Simulation summary

* HfN$_3$Ti$_2$ in P$\bar{3}$m1: DFT-r2SCAN mass per unit volume 8.55 g/cm³, energy relative to the most stable decomposition products 37 meV atom⁻¹, atomization energy per atom 6.91 eV/atom, N(E$_F$) 0.35 per eV per atom
* Ag$_3$Cl$_{10}$Rb$_4$ in I4/mmm: r2SCAN+rVV10 mass per unit volume 3.68 g/cm³, energy relative to the most stable decomposition products 4 meV atom⁻¹, atomization energy per atom 3.00 eV/atom, N(E$_F$) 0.26 per eV per atom
* BaHfO$_9$Si$_3$ in P$\bar{6}$c2: DFT-r2SCAN mass per unit volume 4.54 g/cm³, energy relative to the most stable decomposition products -19 meV atom⁻¹, atomization energy per atom 6.73 eV/atom
* S$_{24}$V$_{13}$ in R$\bar{3}$: DFT-r2SCAN mass per unit volume 3.56 g/cm³, energy relative to the most stable decomposition products 29 meV atom⁻¹, atomization energy per atom 4.63 eV/atom
* rubidium orthosilicate in I$\bar{4}$, non-spin-polarized: DFT-r2SCAN mass per unit volume 3.84 g/cm³, atomization energy per atom 4.19 eV/atom
* thiospinel CuIr2S4 in Fd-3m: r2SCAN+rVV10 mass per unit volume 8.09 g/cm³, energy relative to the most stable decomposition products -15 meV atom⁻¹, atomization energy per atom 5.01 eV/atom, N(E$_F$) 0.54 per eV per atom [expt.: density = 7.84 g/cm³ (cuproiridisite)]
* Au$_7$In$_3$Pd$_8$ in Cmmm: r2SCAN+rVV10 mass per unit volume 14.46 g/cm³, energy relative to the most stable decomposition products 5 meV atom⁻¹, atomization energy per atom 4.22 eV/atom, N(E$_F$) 0.23 per eV per atom
* LiLaNd3AlO8 in Amm2: DFT-r2SCAN mass per unit volume 7.00 g/cm³, energy relative to the most stable decomposition products 9 meV atom⁻¹
* Bi3Te2Se in P-3m1: r2SCAN+D4 mass per unit volume 7.89 g/cm³, energy relative to the most stable decomposition products 1 meV atom⁻¹, N(E$_F$) 0.04 per eV per atom
* Co6Ir4Zn2Ga7Al in C2/m: DFT-PBEsol mass per unit volume 11.88 g/cm³, energy relative to the most stable decomposition products 29 meV atom⁻¹, N(E$_F$) 0.28 per eV per atom
* BaRb$_7$SbTe$_3$ in Immm: r2SCAN+rVV10 mass per unit volume 3.38 g/cm³, energy relative to the most stable decomposition products 38 meV atom⁻¹, atomization energy per atom 2.63 eV/atom
* Be$_3$OSi in C2/c: r2SCAN+rVV10 mass per unit volume 2.06 g/cm³, energy relative to the most stable decomposition products 381 meV atom⁻¹, atomization energy per atom 4.69 eV/atom
* TaNi2Pt in I4/mmm: DFT-r2SCAN mass per unit volume 15.41 g/cm³, energy relative to the most stable decomposition products 54 meV atom⁻¹, atomization energy per atom 6.22 eV/atom, N(E$_F$) 0.36 per eV per atom
* GaMo$_7$O$_{48}$PSi$_{15}$ in P1: r2SCAN+U mass per unit volume 3.83 g/cm³
* LaRhSi$_2$Zn in I$\bar{4}$m2: DFT-r2SCAN mass per unit volume 6.77 g/cm³, energy relative to the most stable decomposition products 34 meV atom⁻¹, atomization energy per atom 4.83 eV/atom, N(E$_F$) 0.44 per eV per atom
* Ba$_3$O$_{12}$Sc$_2$Te$_2$ in P$\bar{6}$m2: DFT-r2SCAN mass per unit volume 5.35 g/cm³, atomization energy per atom 5.26 eV/atom
* Ge$_2$MnO$_6$ in Pbcn: DFT-r2SCAN mass per unit volume 5.99 g/cm³, energy relative to the most stable decomposition products 37 meV atom⁻¹, atomization energy per atom 4.96 eV/atom
* N$_8$Si$_3$SnSr$_4$ in P1: DFT-r2SCAN mass per unit volume 4.61 g/cm³, energy relative to the most stable decomposition products 51 meV atom⁻¹, atomization energy per atom 5.04 eV/atom
* Hf$_2$Lu$_3$N$_4$ in R$\bar{3}$m: DFT-r2SCAN mass per unit volume 12.42 g/cm³, energy relative to the most stable decomposition products 92 meV atom⁻¹, atomization energy per atom 6.74 eV/atom, N(E$_F$) 0.21 per eV per atom
* Al$_7$B$_{16}$Ga$_5$Mo$_{16}$ in Cmm2: DFT-r2SCAN mass per unit volume 7.48 g/cm³, energy relative to the most stable decomposition products 22 meV atom⁻¹, N(E$_F$) 0.24 per eV per atom
* O$_4$PtZn$_2$ in P1: DFT-r2SCAN mass per unit volume 8.26 g/cm³, energy relative to the most stable decomposition products 16 meV atom⁻¹, atomization energy per atom 4.04 eV/atom
* HfNb5S8 in Pm: DFT-r2SCAN mass per unit volume 5.35 g/cm³, energy relative to the most stable decomposition products 15 meV atom⁻¹, atomization energy per atom 5.80 eV/atom, N(E$_F$) 0.23 per eV per atom
* Au$_5$Sr in P6/mmm: DFT-r2SCAN mass per unit volume 13.92 g/cm³, energy relative to the most stable decomposition products -36 meV atom⁻¹, atomization energy per atom 3.64 eV/atom, N(E$_F$) 0.34 per eV per atom
* CsN$_8$Sc$_4$Zr$_3$ in P$\bar{6}$m2: r2SCAN+rVV10 mass per unit volume 5.62 g/cm³, atomization energy per atom 6.55 eV/atom
* As$_7$Si$_{17}$Ti$_{12}$ in Amm2: DFT-r2SCAN mass per unit volume 4.83 g/cm³, energy relative to the most stable decomposition products 34 meV atom⁻¹, atomization energy per atom 4.93 eV/atom, N(E$_F$) 0.23 per eV per atom
* Co$_5$Na$_2$O$_{10}$ in P2$_1$/m: r2SCAN+U+rVV10 mass per unit volume 4.46 g/cm³, energy relative to the most stable decomposition products 29 meV atom⁻¹
* KO$_6$RaSbZr in P4/nmm: DFT-r2SCAN mass per unit volume 6.81 g/cm³, energy relative to the most stable decomposition products -18 meV atom⁻¹, atomization energy per atom 5.43 eV/atom
* As$_2$Cs$_2$CuGa in P4$_2$/m: r2SCAN+rVV10 mass per unit volume 4.92 g/cm³, energy relative to the most stable decomposition products 67 meV atom⁻¹, atomization energy per atom 2.96 eV/atom
* Ni3GaN in Pm-3m: DFT-r2SCAN mass per unit volume 8.18 g/cm³, energy relative to the most stable decomposition products 91 meV atom⁻¹, N(E$_F$) 0.31 per eV per atom
* K8Sn4(AsO3)(AsO4)7 in P3, no spin: DFT-r2SCAN mass per unit volume 3.66 g/cm³, atomization energy per atom 4.29 eV/atom
* Ba2SrB2N4 in Fd-3m: DFT-r2SCAN mass per unit volume 4.41 g/cm³, energy relative to the most stable decomposition products 16 meV atom⁻¹, atomization energy per atom 5.38 eV/atom
* Li$_4$N$_{19}$Sc$_7$Zr$_{10}$ in P3m1: DFT-r2SCAN mass per unit volume 5.56 g/cm³, energy relative to the most stable decomposition products 35 meV atom⁻¹, atomization energy per atom 6.42 eV/atom, N(E$_F$) 0.17 per eV per atom